First-principles data

[DFT-r2SCAN] tetragonal InGa₂BN₄ (space group P4̄m2): a = 3.067 Å, cell parameter along the c axis = 9.167 Å, crystallographic density Dx = 6.183 g cm⁻³, mean nearest-neighbour distance = 1.872 Å